{"formula": "Mg3Ni2Ga", "sg": "Fd-3m", "case": "neutral C interstitial, 24-atom cell", "xc": "r2SCAN meta-GGA", "largest displacement of a host atom [Å]": 0.051}
{"formula": "tetragonal As4 Ni4 Ti3", "sg": "I-42m", "case": "neutral He interstitial (He(i)), 33-site supercell", "xc": "r2SCAN meta-GGA", "largest displacement of a host atom [Å]": 0.041}
{"formula": "cubic Cr4 Mo1 Pt1", "sg": "F-43m", "case": "neutral H interstitial (H(i)), 24-site supercell", "xc": "r2SCAN meta-GGA", "largest displacement of a host atom [Å]": 0.123}
{"formula": "tetragonal H1 N1 Ra1", "sg": "I4mm", "case": "neutral H interstitial (H(i)), 24-site supercell", "xc": "r2SCAN meta-GGA", "largest displacement of a host atom [Å]": 0.161}
{"formula": "LiSrP", "sg": "P63/mmc", "case": "neutral P interstitial, 24-atom cell", "xc": "r2SCAN meta-GGA", "largest displacement of a host atom [Å]": 1.008}
{"formula": "cubic N4 Y1 Zr3", "sg": "Pm-3m", "case": "neutral C interstitial (C(i)), 32-site supercell", "xc": "r2SCAN meta-GGA", "largest displacement of a host atom [Å]": 0.978}
{"formula": "hexagonal Ca1 Pd6 Y1", "sg": "P-6m2", "case": "neutral Ca interstitial (Ca(i)), 24-site supercell", "xc": "r2SCAN meta-GGA", "largest displacement of a host atom [Å]": 2.497}
{"formula": "Ti3TaAl2N2", "sg": "P3m1", "case": "neutral N interstitial, 32-atom cell", "xc": "r2SCAN meta-GGA", "largest displacement of a host atom [Å]": 0.157}
{"formula": "tetragonal Cu1 Se8 Ti4", "sg": "I-4m2", "case": "neutral N interstitial (N(i)), 26-site supercell", "xc": "r2SCAN meta-GGA", "largest displacement of a host atom [Å]": 0.865}
{"formula": "InGa5Se5S", "sg": "Cm", "case": "neutral Se interstitial, 36-atom cell", "xc": "r2SCAN+D3(BJ)", "largest displacement of a host atom [Å]": 1.127}
{"formula": "hexagonal As2 Ba3 P1", "sg": "P-62m", "case": "neutral O interstitial (O(i)), 36-site supercell", "xc": "r2SCAN meta-GGA", "largest displacement of a host atom [Å]": 0.231}
{"formula": "monoclinic As1 Ga7 P3 Sb3", "sg": "Cm", "case": "neutral O interstitial (O(i)), 42-site supercell", "xc": "r2SCAN meta-GGA", "largest displacement of a host atom [Å]": 0.466}